| Formula | Symmetry | Case | Functional | Result |
|---|---|---|---|---|
| Sr<sub>2</sub>CaSn<sub>3</sub>O<sub>9</sub> | Pm, monoclinic | - | DFT-r2SCAN | density 6.099 g/cm^3; ⟨d<sub>NN</sub>⟩ 2.136 Å; lattice parameter a 5.654 Å; cell parameter along the b axis 24.10 Å; unit-cell edge length c 5.718 Å; conventional-cell β 90.05 deg |
| AgNi<sub>8</sub>In<sub>3</sub> | R3m, rhombohedral | 7.5 GPa | DFT-r2SCAN | density of states N(E) averaged over approximately E<sub>F</sub> ± 0.4 eV 0.977 states/eV per atom |